Calculated properties

Compound; Symmetry; Case; Method; Remark; Result
Cl6 Cr1; P-31m; -; rev-vdW-DF2; -; "density of electronic states g(E) within roughly 0.2 eV on either side of the Fermi level 0.778 states/eV per atom; maximum atom-resolved spin moment 0.950 μ_B"
Li1 O6 Ti2 Y1; R3; on the lattice of LiScTi2O6; DFT (r2SCAN); doubtful; directionally averaged hole effective mass (harmonic mean) 2.856 m0
Ag1 Cu1 Ir4; Amm2; -; DFT-PBEsol; -; calculated Eg 0.00 eV
RbK4CuBi2; R-3m; -; AM05; doubtful: the gap is so narrow that the bands may be inverted; directionally averaged hole effective mass (harmonic mean) 0.697 m0
Mg2ZrCu; P4/mmm; -; hybrid DFT (HSE06); doubtful: it includes the strain energy of another functional's geometry; ΔE (vs. I4/mmm phase) 77.61 meV atom⁻¹
As1 Fe3; Pm-3n; -; DFT (LDA); -; "density of electronic states g(E) within roughly 0.2 eV on either side of the Fermi level 0.674 states/eV per atom; DOS spin polarization near EF -32.01 %; maximum atom-resolved spin moment 2.193 μ_B"
Cd1 Se7 Zn6; R3m; -; DFT-PBEsol; -; electron effective mass m* 0.08 m0
La4 Se3 Si3 Y2; C2/m; -; hybrid DFT (HSE06); -; cell volume per atom 28.1 Å^3/atom
C4H10F4SnS2; P21/c; -; GW (G0W0 from r2SCAN); -; calculated direct gap Eg,dir 7.393 eV
ordered Cs2AuSb0.5P0.5; Amm2; -; PET-OMat-S (machine-learned potential); -; cell volume per atom 40.6 Å^3/atom
cobalt metagermanate; R32; no spin; LDA+U; -; density of electronic states g(E) within roughly 0.4 eV on either side of the Fermi level 0.725 states/eV per atom
Ir2CoAl2; I4/mmm; -; DFT-PBEsol; -; net magnetization 0.43 μB/atom